DFT results

1. Bi at the Σ5 (210)[001] symmetric tilt grain boundary in fcc Al, substituting for Al 2.0 Å from the boundary plane, one solute atom per 0.89 nm²: DFT (r2SCAN) (remark: this method missed its lab check) solute binding energy relative to a substitutional site in bulk Al, negative if bound -1.04 eV